Within AMSET (on r2SCAN's bands), orthorhombic Ba5NbN5 (space group Pbcm) is found to have a mobility of electrons in the photodiode of 31.2 cm²/(V s) and a mobility of holes in the photodiode of 1.6 cm²/(V s).